Simulation summary

Q: What does DFT (r2SCAN) give for HfNi2Zn (P4/mmm)?
A: The elastic constant C13 is 129.4 GPa, the elastic constant C33 is 241.7 GPa, the elastic constant C44 is 56.95 GPa, the Poisson's ratio (Hill average) is 0.344, the longitudinal speed of sound in a polycrystal is 4.617 km/s and the transverse speed of sound in a polycrystal is 2.254 km/s.